Simulation summary

Formula & Symmetry & System & Functional & Remark & Result \\
\hline
a-SiOₓ (x = 1.75, Si₄₀O₇₀ model) & - & one He atom, at one cell's bottleneck, in a ring of 8 Si and 8 O atoms, centred 2.39 Å from the nearest atom of the undisturbed glass, closest contact He to O 2.48 Å, at the transition state & r²SCAN+rVV10 & the glass is a bond-switching model & QTAIM charge of He -0.01 e; max. atomic displ. (host atoms) 0.10 Å; glass-network distortion energy ΔE_dist 0.01 eV \\
β-Si3N4 & P63/m & C on Si's site next to a vacancy of N, on the N site with 3 Si neighbours at a mean 1.73 Å, net spin 0 μB at charge +3 and 1 μB at charge +2 & DFT (r2SCAN) & one charge is never the lowest (negative U); the carrier changes its orbital on the way; from an extrapolated curve; such barriers missed their lab check, and real ones can be far lower & electron capture barrier from Marcus theory (initial charge state +3) 0.94 eV; ΔE_b for h⁺ capture (Marcus), initial charge state +2 0.26 eV \\